First-principles data

## Al4AuPd (P4/mmm, tetragonal)
MACE-MPA-0 (machine-learned potential) results
compression modulus: 108 GPa